We ran DFT (r2SCAN) on Zr2NiAl8 (P4/mmm) and found that its density of states at the Fermi level is 0.38 per eV per atom.
When La2Cu7Zn3 (P2/m) is calculated with DFT (r2SCAN), the density of states at the Fermi level is 0.55 per eV per atom.
We ran r2SCAN shifted to the HSE06 gap on Cs2Sr(CO3)2 (R-3m) and found that its refractive index extrapolated to infinite wavelength is 1.63, its high-frequency dielectric constant is 2.64, its refractive index at 589 nm is 1.64, its Δn(λ → ∞) is 0.131, its double refraction for 589 nm light is 0.139 and its Vd is 61.
We ran DFT (r2SCAN) on Cu2BS3 (Cc) and found that its elastic constant C46 is -10.5 GPa.
We ran r2SCAN+rVV10 on RbBa2PuBr8 (Pmmm) and found that its hole effective mass along the a axis is 3.2 m_e.
We ran DFT (r2SCAN) on HfMn2Si2 (I4/mmm) and found that its Vzz at the Hf nucleus is -8.37 ×10²¹ V/m², its EFG asymmetry parameter η at the Hf site is 0.00, its Hf NQCC (absolute value) is 682 MHz, its frequency of the uppermost Hf NQR line is 146 MHz, its Vzz at the Mn nucleus is 3.24 ×10²¹ V/m² and its EFG asymmetry parameter η at the Mn site is 0.00.
When Ba2SrGe2 (C2/c) is calculated with DFT (r2SCAN), the average volume of barium atoms by Bader partitioning is 34.8 Å3, the average volume of strontium atoms by Bader partitioning is 24.1 Å3 and the average volume of germanium atoms by Bader partitioning is 46.3 Å3.
When MgIn2Sn2 (P4/mbm) is calculated with DFT (r2SCAN), the In 5s electron count per atom (filled states) is 1.5, the normalized first moment of the occupied In 5s projected density of states about EF is -4.52 eV, the In 5p electron count per atom (filled states) is 1.8, the normalized first moment of the occupied In 5p projected density of states about EF is -3.55 eV, the Sn 5s electron count per atom (filled states) is 1.5 and the normalized first moment of the occupied Sn 5s projected density of states about EF is -7.03 eV.
We ran DFT (r2SCAN) on Ag3Zn2 (C2/m) and found that its average interband dielectric loss factor ε″ over the 800–2500 nm band is 22.
We ran r2SCAN+rVV10 on BaTiSe3 (Cmc21) and found that its ΔEf is -1.8 eV atom⁻¹.
We ran r2SCAN+U on CuCr2PaO8 (I-4m2) and found that its effective mass of holes in the a–b plane is 14 m_e and its mh* (∥ c) is 8.2 m_e.
We ran DFT (r2SCAN) on Mg9InBi2 (P4/mmm) (remark: metallic, and in good metals electrons carry most of the heat) and found that its B/G is 2.12, its longitudinal speed of sound is 3.99 km/s, its speed of sound (transverse waves) is 2.15 km/s, its Debye sound velocity vD is 2.40 km/s, its Debye temperature is 250 K and its theoretical minimum κL is 0.57 W m-1 K-1.
We ran DFT (r2SCAN) on CaCo2Si (R-3m) and found that its reflectance at a wavelength of 450 nm is 45 %, its reflectance at a wavelength of 550 nm is 46 %, its reflectance at a wavelength of 633 nm is 52 % and its reflectance at a wavelength of 650 nm is 52 %.
We ran DFT (r2SCAN) on Li2Mn2As2H (I4/mmm) and found that its absorption cross section per unit volume of a small sphere in water from 400 to 700 nm is 17 μm²/μm³ and its absorption cross section per unit volume of a small sphere in water from 700 to 1350 nm is 9.1 μm²/μm³.
When NH4Ni(HCO2)Cl2 (C2/c) is calculated with r2SCAN+U+rVV10, the ΘCW is 6.3 K.
We ran DFT (r2SCAN) on TiFeRuSn (F-43m) and found that its conduction-band effective mass is 4.40 m_e.
We ran r2SCAN+rVV10 on Bi2CuTiS5 (Cmc21) and found that its Ti NQCC (absolute value) is 8.90 MHz and its frequency of the uppermost Ti NQR line is 1.87 MHz.
When Ca4YPd5 (P4/mmm) is calculated with DFT (r2SCAN), the imaginary part of the interband dielectric function at 3 eV is 5.2 and the imaginary part of the interband dielectric function at 5 eV is 4.6.
When V6AuSn (Amm2) is calculated with DFT (r2SCAN), the unscreened plasma frequency is 1.92 eV, the rms band velocity at the Fermi level is 1.81 ×10⁵ m/s, the ρ0 × λ is 26.7 ×10⁻¹⁶ Ω m², the min. plasma freq. is 1.58 eV, the ωp,max is 2.18 eV and the electrical resistivity times electron mean free path (ρ·λ) for transport along the best axis is 21.2 ×10⁻¹⁶ Ω m².
We ran DFT (r2SCAN) on LaPtAl2Si (I4mm) (remark: metallic, and in good metals electrons carry most of the heat) and found that its B/G is 1.65, its longitudinal speed of sound is 5.22 km/s, its speed of sound (transverse waves) is 3.02 km/s, its Debye sound velocity vD is 3.35 km/s, its Debye temperature is 371 K and its theoretical minimum κL is 0.86 W m-1 K-1.
We ran DFT (r2SCAN) on Cr3SnN (P-4m2) and found that its volume scaling exponent of the magnetic moment is 0.90 and its bulk modulus (K) is 115 GPa.
We ran DFT (r2SCAN) on Pb2GdSbO6 (C2/m) and found that its electron effective mass for density of states calculations is 0.33 m_e, its effective density of states at the conduction band edge at 300 K is 4.6e+18 cm^-3, its spacing of the two lowest conduction bands in the spin channel of the CBM is 1.14 eV, its absolute energy difference between the majority- and minority-spin conduction band edges is 0.03 eV, its hole effective mass is 1.5 m_e and its effective hole mass for density of states calculations is 2.5 m_e.
We ran DFT (r2SCAN) on Ca2Pt9Ga6 (P6/mmm) and found that its average volume per atom is 19 A^3/atom.
When LaYNiRh (Amm2) is calculated with DFT (r2SCAN) (remark: metallic, and in good metals electrons carry most of the heat), the B/G is 3.54, the longitudinal speed of sound is 3.81 km/s, the speed of sound (transverse waves) is 1.73 km/s, the Debye sound velocity vD is 1.95 km/s, the Debye temperature is 207 K and the theoretical minimum κL is 0.52 W m-1 K-1.